- KCo2PdCl8 (P-1): r2SCAN+U+rVV10 minimum Co–Cl interatomic distance 2.20 Å, minimum Pd–Cl interatomic distance 2.34 Å, minimum K–Cl interatomic distance 3.43 Å